DFT results

r2SCAN+rVV10 predicts that C8H10BrNO (space group P-1) has a bulk elastic modulus of 17 GPa. DFT (r2SCAN) predicts that CuFe2Rh3S8 (space group R3m) has a bulk elastic modulus of 106 GPa. DFT (r2SCAN) predicts that Y2RhSe (space group Cmcm) has a bulk elastic modulus of 86 GPa. DFT (r2SCAN) predicts that LaV3O9 (space group C2221) has a bulk elastic modulus of 39 GPa. r2SCAN+rVV10 predicts that Ca4Pt (space group Cmce) has a bulk elastic modulus of 23 GPa. r2SCAN+rVV10 predicts that Ga4Sb3As (space group I-42m) has a bulk elastic modulus of 60 GPa. DFT (r2SCAN) predicts that MgAl4 (space group I4/m) has a bulk elastic modulus of 77 GPa. DFT (r2SCAN) gives Hf4Zr3In (space group Immm) a bulk elastic modulus of 103 GPa. r2SCAN+rVV10 predicts that AlPSe4 (space group P-42c) has a bulk elastic modulus of 19 GPa. DFT (r2SCAN) predicts that SnSbO4 (space group Cmmm) has a bulk elastic modulus of 186 GPa. DFT (r2SCAN) predicts that Zr8Ni3Ag (space group P4/mmm) has a bulk elastic modulus of 119 GPa. r2SCAN+rVV10 predicts that BaAgBi (space group P63/mmc) has a bulk elastic modulus of 41 GPa.